| crystal | symmetry | case | theory | remark | result |
|---|---|---|---|---|---|
| Ti₂Cr | I4/mmm | +3% biaxial strain in the (001) plane, other dimensions held | r2SCAN | - | density of states N(E) averaged over approximately EF ± 0.2 eV 1.612 states/eV per atom; mean Fermi velocity ⟨vF⟩ 2.383 10⁵ m/s; strain energy Es 24.80 meV/atom; average in-plane stress (tensile positive) 9.003 GPa |
| MoPt₃ | Pm3̄m | +0.75% biaxial strain in the (001) plane | AM05 | - | density of states N(E) averaged over approximately EF ± 0.2 eV 1.246 states/eV per atom; mean Fermi velocity ⟨vF⟩ 2.906 10⁵ m/s; spin polarisation near the Fermi level 8.15 %; maximum local spin moment 1.104 μB; strain energy Es 1.623 meV/atom; average in-plane stress (tensile positive) 2.478 GPa |
| Ru3CoNiSi5 | P4mm | at 8 GPa | HSEsol | - | density of states N(E) averaged over approximately EF ± 0.2 eV 0.204 states/eV per atom |
| Zr₄VC₄ | I4/m | - | PBEsol | - | density of states N(E) averaged over approximately EF ± 0.2 eV 0.479 states/eV per atom; spin polarisation near the Fermi level 10.78 %; Hill shear modulus 134.7 GPa; E_Hill 328.7 GPa; c11 379.4 GPa; c12 102.6 GPa |
| TiV₄W | F4̄3m | - | HSEsol | - | density of states N(E) averaged over approximately EF ± 0.2 eV 1.233 states/eV per atom |
| hexagonal tantalum disilicide | - | +2% uniaxial strain along [11-20] | r2SCAN | - | density of states N(E) averaged over approximately EF ± 0.2 eV 0.321 states/eV per atom; strain energy Es 6.248 meV/atom; uniaxial stress (tension positive) 6.817 GPa |
| Pd₃Cu₂AgIn₂ | R3m | on the lattice of Pd3Au2AgIn2 | r2SCAN | - | density of states N(E) averaged over approximately EF ± 0.2 eV 0.373 states/eV per atom |
| MgScPt₂Ga₂ | P3̄m1 | - | SCAN | - | density of states N(E) averaged over approximately EF ± 0.2 eV 0.407 states/eV per atom |
| SrCaFeSnO₆ | F4̄3m | - | AM05 | - | density of states N(E) averaged over approximately EF ± 0.2 eV 0.416 states/eV per atom; spin polarisation near the Fermi level -49.31 %; maximum local spin moment 2.938 μB |
| CoNi₅Cu₄ | P4/mmm | - | PBEsol | - | density of states N(E) averaged over approximately EF ± 0.2 eV 1.093 states/eV per atom; maximum local spin moment 1.651 μB |
| WMoRuNi | Pmm2 | +1.6% uniaxial strain along [010] | LDA | - | density of states N(E) averaged over approximately EF ± 0.2 eV 0.985 states/eV per atom; mean Fermi velocity ⟨vF⟩ 3.463 10⁵ m/s |
| Rh₆Pt | C2/m | +1.6% uniaxial strain along [010], other dimensions held | r2SCAN | - | density of states N(E) averaged over approximately EF ± 0.2 eV 1.387 states/eV per atom; strain energy Es 4.760 meV/atom; uniaxial stress (tension positive) 6.589 GPa |
| NaSr3Pd | I4mm | - | AM05 | - | density of states N(E) averaged over approximately EF ± 0.2 eV 0.820 states/eV per atom |
| Ti2CuAl2 | I4mm | - | TPSS | - | density of states N(E) averaged over approximately EF ± 0.2 eV 0.659 states/eV per atom |
| ordered CdS₀.₅Se₀.₅ | P4/mmm | - | AM05 | - | density of states N(E) averaged over approximately EF ± 0.2 eV 0.192 states/eV per atom; mean Fermi velocity ⟨vF⟩ 3.246 10⁵ m/s |
| Sc5P4Sb | R-3m | on the lattice of Y5P4Sb | vdW-DF2 | - | density of states N(E) averaged over approximately EF ± 0.2 eV 0.228 states/eV per atom |
| Nb₅Ir₄Pd | P4/mmm | +2% uniaxial strain along [001] | MS0 | - | density of states N(E) averaged over approximately EF ± 0.2 eV 0.820 states/eV per atom |
| MoPd₈ | I4/mmm | - | vdW-DF-cx | doubtful: the average over energy may be far from the value at the Fermi level itself, and can even change the other way | density of states N(E) averaged over approximately EF ± 0.2 eV 0.907 states/eV per atom |
| Ta5WCo4 | P4/mmm | on the lattice of Ta5WMo4 | r2SCAN+rVV10 | - | density of states N(E) averaged over approximately EF ± 0.2 eV 0.494 states/eV per atom; spin polarisation near the Fermi level 46.18 %; maximum local spin moment 1.780 μB |
| NbZrW₂C₄ | P2/m | - | HISS | - | density of states N(E) averaged over approximately EF ± 0.2 eV 0.260 states/eV per atom |
| SrAuAl₂Ge | I4mm | at 1.5 GPa | HSE06 | - | density of states N(E) averaged over approximately EF ± 0.2 eV 0.199 states/eV per atom |
| Fe₄CoAs₄ | I4/m | - | PBEsol | - | density of states N(E) averaged over approximately EF ± 0.2 eV 0.795 states/eV per atom |
| TiTa₂Mo₅ | I4/mmm | +1.6% uniaxial strain along [110] | revTPSS | - | density of states N(E) averaged over approximately EF ± 0.2 eV 0.787 states/eV per atom |
| Pt₃Cu₄ | R3m | on the lattice of Ni3Cu4 | PBEsol | - | density of states N(E) averaged over approximately EF ± 0.2 eV 0.357 states/eV per atom |